Crystal	Case	Theory	Remark	Bond cleavage energy at 0 K [eV]
gas-phase dissociation Ru(PhEt)(dmbd) → Ru(dmbd) + PhEt	PhEt: ethylbenzene, dmbd: 2,3-dimethylbutadiene	PBE0-D3(BJ)//ωB97X-D3(BJ)	not checked against measurements	3.11
gas-phase dissociation SiMe2F → SiMe2 + F	-	PBE0-D3(BJ)//ωB97X-D3(BJ)	not checked against measurements	5.54
gas-phase dissociation GaMe2(NHMe) → GaMe(NHMe) + CH3	-	PBE0-D3(BJ)//ωB97X-D3(BJ)	not checked against measurements	3.18
the gas-phase dissociation SnMe3(NSi2H6) → SnMe3 + NSi2H6	-	ωB97M-V//ωB97X-D3(BJ)	not checked against measurements	3.77
SeCl₂ + O channel of gas-phase SeOCl₂ dissociation	-	r²SCAN-D4//ωB97X-D3(BJ)	not checked against measurements	3.97
gas-phase dissociation ZnMe2(thf) → ZnMe(thf) + CH3	thf: tetrahydrofuran	r²SCAN-D4//ωB97X-D3(BJ)	not checked against measurements	2.97
gas-phase dissociation TiCl4(OMe2) → TiCl4 + Me2O	-	ωB97M-V//ωB97X-D3(BJ)	not checked against measurements	0.41
gas-phase dissociation ReMe3 → ReMe2 + CH3	-	r²SCAN-D4//ωB97X-D3(BJ)	not checked against measurements	2.79
gas-phase dissociation LaMeCl2 → LaCl2 + CH3	-	B2GP-PLYP-D3(BJ)//ωB97X-D3(BJ)	not checked against measurements	2.65
gas-phase dissociation V(O)Me3 → VMe3 + O	-	ωB97M-V//ωB97X-D3(BJ)	not checked against measurements; unsure, as CCSD(T) disagrees	6.26
gas-phase dissociation IrCp(C2H4)2 → IrCp(C2H4) + C2H4	-	r²SCAN-D4//ωB97X-D3(BJ)	not checked against measurements	2.21
SiCl₂ + SiH₃ dissociation channel of the isolated Si(SiH₃)Cl₂ molecule	-	CCSD(T)//ωB97X-D3(BJ)	not checked against measurements	1.50
gas-phase dissociation InH2Ph → InH2 + Ph	-	CCSD(T)//ωB97X-D3(BJ)	not checked against measurements	3.26
ZnI + H channel of gas-phase ZnHI dissociation	-	ωB97M-V//ωB97X-D3(BJ)	not checked against measurements	3.28
gas-phase dissociation Mg(NMe2)(OH) → Mg(NMe2) + OH	-	CCSD(T)//ωB97X-D3(BJ)	not checked against measurements	4.75
gas-phase dissociation RhCp(C4H6) → Rh(C4H6) + Cp	ligand: butadiene	B2GP-PLYP-D3(BJ)//ωB97X-D3(BJ)	not checked against measurements	4.82
gas-phase dissociation Nb(NtBu)F → NbF + NtBu	-	ωB97M-V//ωB97X-D3(BJ)	not checked against measurements	5.22
the gas-phase dissociation CFClBr2 → CClBr2 + F	-	CCSD(T)//ωB97X-D3(BJ)	not checked against measurements	4.43
ReO₂Cl + O channel of gas-phase ReO₃Cl dissociation	-	CCSD(T)//ωB97X-D3(BJ)	not checked against measurements; some of this molecule's thresholds have a large triples correction	5.90
PdO + Cl channel of gas-phase PdOCl dissociation	-	CCSD(T)//ωB97X-D3(BJ)	not checked against measurements	3.12
reaction Sb(SiH₃)(g) → Sb(g) + SiH₃(g)	-	CCSD(T)//ωB97X-D3(BJ)	not checked against measurements	2.07
RuH(CO)₃ + CO dissociation channel of the isolated RuH(CO)₄ molecule	-	PBE0-D3(BJ)//ωB97X-D3(BJ)	not checked against measurements	1.53
gas-phase dissociation RuMe2 → RuMe + CH3	-	B2GP-PLYP-D3(BJ)//ωB97X-D3(BJ)	not checked against measurements	2.29
gas-phase dissociation Mo(O)MeCl → Mo(O)Me + Cl	-	CCSD(T)//ωB97X-D3(BJ)	not checked against measurements; some of this molecule's thresholds have a large triples correction	4.65